Calculated properties

Formula & System & Functional & Remark & Fermi level, counted upwards from the conduction band minimum, at which the ion takes two electrons and parts into a neutral O vacancy and a distant ion (charge +1) [eV] \\
\hline
substitutional fluorine impurity (F_O) in amorphous InGaZnO4 prepared by melt quenching at 3 K/ps & threefold O site in the pristine host, with Zn at 1.99 Å and In at 2.03 and 2.05 Å & DFT (r2SCAN) & a learned potential made the glass; not checked against measurements; one site in one model & 0.48 \\
chlorine incorporated in place of oxygen in an amorphous oxide of In, Ga and Zn in the atomic ratio 4:2:3 & site average & DFT (r2SCAN) & a learned potential made the glass; not checked against measurements; some of the neutral vacancies are shallow in r2SCAN, and may ionise in a larger cell & 0.72 \\
fluorine incorporated in place of oxygen in an amorphous oxide of In, Ga and Zn in the atomic ratio 5:1:3 & O site with d(O–Ga) = 1.79 Å, d(O–Zn) = 1.88 Å, d(O–In) = 2.10 Å in the defect-free cell & DFT (r2SCAN) & a learned potential made the glass; not checked against measurements; one site in one model & 0.86 \\
Cl on O's site in amorphous Ga-Zn oxide (Ga:Zn = 5:1) & mean over sites & DFT (r2SCAN) & a learned potential made the glass; not checked against measurements & -0.13 \\
fluorine incorporated in place of oxygen in an amorphous oxide of In, Ga and Zn in the atomic ratio 1:1:2 & O site whose first coordination shell was Zn, Zn, In and Ga at 1.94, 2.00, 2.12 and 2.14 Å, respectively & DFT (r2SCAN) & a learned potential made the glass; not checked against measurements; one site in one model; includes a lasting rearrangement of the glass & 0.48 \\
chlorine substituting for oxygen in amorphous indium gallium oxide with In:Ga = 1:2 & threefold O site in the pristine host, with Ga at 1.83 Å and In at 2.06 and 2.15 Å & DD-PBE0 & a learned potential made the glass; not checked against measurements; one site in one model & -0.13 \\
F on O's site in amorphous In-Ga-Zn oxide (In:Ga:Zn = 10:1:1) & at an O site originally bonded to In at 2.09 Å, In at 2.15 Å, In at 2.26 Å, In at 2.42 Å & DFT (r2SCAN) & a learned potential made the glass; not checked against measurements; one site in one model & 0.91 \\
chlorine incorporated in place of oxygen in an amorphous oxide of In, Ga and Zn in the atomic ratio 2:1:2 & on the oxygen site formerly bound to gallium at 1.94 Å, zinc at 1.98 and 1.99 Å and indium at 2.22 Å & HSE06 (relaxed in HSE06) & a learned potential made the glass; not checked against measurements; one site in one model & 0.83 \\
substitutional Cl at the O site in amorphous In2O3 & O site, first-shell In at 2.09, 2.14, 2.21 and 2.27 Å in the undefected cell & DD-PBE0 & a learned potential made the glass; not checked against measurements; one site in one model; a lower form of another sort isn't counted & 0.36 \\